When the gas-phase dissociative electron attachment e⁻ + SiF2BrI → SiFBrI + F⁻ is calculated with PBE0-D3(BJ)//ωB97X-D3(BJ) (remark: not checked against measurements), the reaction threshold energy from thermochemistry at 0 K is 3.03 eV. We ran HSE06+rVV10 on r2SCAN+rVV10 geometries on isolated lithium atom on a free-standing hexagonal BN monolayer with a quadruple vacancy, formed by removing one N atom and the three atoms bonded to it (adsorption site, 68-atom periodic sheet) and found that its highest occupied eigenvalue aligned to the electrostatic vacuum potential on the atom's side is -6.59 eV and its ε_LUMO relative to E_vac on the atom's side is -4.76 eV.